According to RPBE, zinc-blende indium phosphide has an elastic constant C33 of 81.5 GPa, an elastic constant C44 of 40.1 GPa and an elastic constant C66 of 40.1 GPa. Experiment gives it a C44 of 46 GPa (cubic ZnS structure).

According to PBE+U, calcite-type cobalt carbonate has an energy of formation of -1.58 eV/atom. Experiment gives it a formation enthalpy of -713 kJ/mol (298 K).